Computed values

transition-state theory on rev-vdW-DF2//r²SCAN+rVV10 run on amorphous SiO2 with 4.1 OH per nm², reaction O-H* + Ru(PhEt)(Et-chd) → O-Ru(PhEt)(Et-chd·H)* (Ru(PhEt)(Et-chd) = (1-ethyl-1,4-cyclohexadiene)(ethylbenzene)ruthenium), 1.45 nm² cell, gas at 10 Pa (remark: this method missed its lab check on sticking probabilities; a higher saddle may lie on the way; a lower path may exist; an approximate top, which may be no true saddle; one patch of a glass that a learned potential made; the adsorbed and transition states count from slightly different forms of the surface; the product can fall back, so it assumes a further step that takes 1 s; the slab has a lower form) finished: base-10 logarithm of the per-site net rate in s⁻¹ at 150 °C, assuming no competing reactions = -2.4, base-10 logarithm of the per-site net rate in s⁻¹ at 250 °C, assuming no competing reactions = -5.1, base-10 logarithm of the per-site net rate in s⁻¹ at 350 °C, assuming no competing reactions = -6.9, base-10 logarithm of the per-site net rate in s⁻¹ at 450 °C, assuming no competing reactions = -8.2